{"formula": "BaSi₀.₇₅Ge₀.₂₅O₃", "sg": "P2₁2₁2₁", "case": "disordered solid solution", "xc": "HSE06", "calculated energy gap [eV]": 6.0}